1. triclinic AgAlSiTe3Se (space group P1, no. 1): DFT (PBEsol) G_Hill 19.06 GPa, VRH Young's modulus 48.20 GPa, maximum zone-centre vibrational frequency of the computational cell 378.0 1/cm, alloy formation enthalpy from the I-4 parent compounds AgAlSiTe4 and AgAlSiSe4 8.888 meV atom⁻¹, VRH Poisson's ratio 0.264, polycrystalline longitudinal sound velocity 3.362 km s⁻¹
2. triclinic palladium platinum tin sulfide PdPtSn2S8 (space group P-1, no. 2): r2SCAN+rVV10 (remark: doubtful: it includes the strain energy of another functional's geometry) alloy formation enthalpy from the C2/m parent compounds PdSnS4 and PtSnS4 0.064 meV atom⁻¹
3. cubic Mn-Ni compound MnNi2 (space group Fd-3m, no. 227): r2SCAN+rVV10 (remark: not the ground state) calculated band gap E_g 0.0 eV
4. cubic barium hexafluorostannate (space group Fm-3m, no. 225), +0.8% biaxial strain in the (001) plane: PBEsol+D3 (remark: without LO-TO splitting) maximum zone-center phonon frequency (no LO-TO splitting) 568 1/cm
5. hexagonal rubidium vanadium bromide RbVBr3 (space group P63/mmc, no. 194): WC (remark: not the ground state) maximum site-projected spin moment 2.502 μ_B [experiment: ordered moment = 1.53 μB (for V, neutron diffraction)]
6. BaSrCdBr6 (space group Imm2): PET-MAD-S 1.6 (machine-learned potential) (remark: without LO-TO splitting) maximum zone-center phonon frequency (no LO-TO splitting) 150 1/cm
7. trigonal indium gallium aluminum phosphide InGaAlP3 (space group P3m1, no. 156): MACE-MPA-0 (machine-learned potential) mean atomic volume 23 Å³/atom
8. rhombohedral InBPSb (space group R3m, no. 160), -1.5% uniaxial strain along [0001], other dimensions held: DFT-LDA calculated band gap E_g 0.5 eV
9. orthorhombic Pt-Pd-Al compound Pt2PdAl (space group Fmmm, no. 69): r2SCAN meta-GGA electronic density of states near the Fermi level (within about 0.4 eV) 0.521 states/eV per atom
10. orthorhombic barium mercury selenide BaHgSe2 (space group Amm2, no. 38), +2% uniaxial strain along [100]: r2SCAN meta-GGA strain energy per atom 1.988 meV atom⁻¹, applied uniaxial stress (σ > 0 for tension) 1.001 GPa
11. trigonal strontium iron niobium oxide Sr3FeNb2O9 (space group P-3m1, no. 164): DFT (PBEsol) minimum optical phonon frequency ω_min at the Γ point (imaginary modes negative) -52.83 1/cm
12. orthorhombic Ta-Ni compound TaNi5 (space group Cmmm, no. 65): HISS (remark: without LO-TO splitting) maximum zone-center phonon frequency (no LO-TO splitting) 274 1/cm
13. orthorhombic CdMgSTe (space group Pmm2, no. 25), -2.25% biaxial strain in the (100) plane: DFT (PBEsol) (remark: doubtful: it relaxed to a cell whose proportions differ from the given one's by over 8%) calculated E_g^dir 0.893 eV
14. PdAg4Sn (space group C2/m): AM05 electronic density of states near the Fermi level (within about 0.2 eV) 0.293 states/eV per atom
15. tetragonal Sr4Cd4SiGe3 (space group I4mm, no. 107), on the lattice of Ca4Cd4SiGe3: r2SCAN meta-GGA average nearest-neighbour interatomic distance 2.897 Å, average Sr-site bond length (9 nearest neighbors) 3.238 Å
16. tetragonal K2MgBr2I2 (space group I4/mmm, no. 139): r2SCAN meta-GGA maximum zone-centre vibrational frequency of the computational cell 214.2 1/cm
17. tetragonal Au-In-Ag compound AuInAg2 (space group P4mm, no. 99): r2SCAN+D3(BJ)-ATM (remark: doubtful) mean Fermi velocity ⟨v_F⟩ 11.14 10⁵ m/s
18. monoclinic rubidium cesium silver telluride RbCsAg2Te2 (space group C2/m, no. 12): r2SCAN meta-GGA mean atomic volume 36 Å³/atom
19. PdPt3Ge4 (space group Pm): DFT (PBEsol) electronic density of states near the Fermi level (within about 0.4 eV) 0.280 states/eV per atom, G_Hill 61.37 GPa, VRH Young's modulus 163.3 GPa, maximum zone-centre vibrational frequency of the computational cell 250.4 1/cm, alloy formation enthalpy from the Pnma parent compounds PtGe and PdGe -8.264 meV atom⁻¹, VRH Poisson's ratio 0.331
20. RbKO (space group F-43m): DD-PBE0 calculated band gap E_g 3.9 eV
21. monoclinic calcium magnesium nitride Ca2MgN2 (space group C2/m, no. 12), +1% biaxial strain in the (001) plane: DFT (PBEsol) strain energy per atom 1.623 meV atom⁻¹, average in-plane stress (tensile positive) 1.509 GPa
22. C40 CrSi2 (space group P6222), +4.5% uniaxial strain along [11-20]: HSE06 hybrid DFT minimum optical phonon frequency ω_min at the Γ point (imaginary modes negative) 208.4 1/cm
23. monoclinic Hf2PtSe3STe2 (space group Cm, no. 8), +1% biaxial strain in the (001) plane: rVV10 strain energy per atom 1.729 meV atom⁻¹, average in-plane stress (tensile positive) 1.051 GPa
24. HgP2 (space group P-3m1): HSE06 hybrid DFT calculated band gap E_g 0.2 eV
25. tetragonal Rb2Mg2H4ClF (space group I4/mmm, no. 139): r2SCAN meta-GGA formation energy per atom -1.1 eV/atom
26. cubic tin silicide Sn5Si3 (space group P-43m, no. 215): HSE06 hybrid DFT calculated E_g^dir 0.407 eV
27. orthorhombic lead dioxide (space group Pnnm, no. 58), at 1.5 GPa: HSE06 hybrid DFT calculated E_g^dir 0.543 eV
28. Ta2Au (space group P4/nmm): DFT (PBEsol) mean atomic volume 17 Å³/atom
29. Cu2CdGeS2Se2 (space group Fmm2), -1.2% biaxial strain in the (001) plane: CAM-B3LYP (remark: without LO-TO splitting) maximum zone-center phonon frequency (no LO-TO splitting) 372 1/cm
30. SrMgPtGe2 (space group I-4m2), +0.75% biaxial strain in the (001) plane: PET-MAD-S 1.6 (machine-learned potential) minimum optical phonon frequency ω_min at the Γ point (imaginary modes negative) 59.30 1/cm
31. orthorhombic Au-Zn-Al compound Au3Zn2Al (space group Cmmm, no. 65), at 2.5 GPa: PET-OMat-S (machine-learned potential) mean atomic volume 16 Å³/atom
32. trigonal In3Ga5Se5S3 (space group P3m1, no. 156): r2SCAN+D3(BJ) a 3.791 Å, c lattice constant 32.36 Å, ρ 4.881 g cm⁻³, average nearest-neighbour interatomic distance 2.476 Å, shortest center-to-vertex distance in the Se coordination polyhedron 2.466 Å, longest Se–neighbour distance in the first coordination sphere 2.592 Å